At the DFT (PBEsol) level, ordered FeGe0.5Si0.5 in P4/mmm, No. 123 shows a formation energy from the elements of -0.33 eV/atom.
At the B3LYP level, Y4In3(BAs2O8)(AsO4)6 in I-42m shows a formation energy from the elements of -1.91 eV/atom.
According to r2SCAN meta-GGA, Ca12V7MoO32 in P1, No. 1 has a formation energy from the elements of -3.03 eV/atom.
At the r²SCAN+rVV10 level, normal spinel MgIn2S4 shows a formation energy from the elements of -1.06 eV/atom.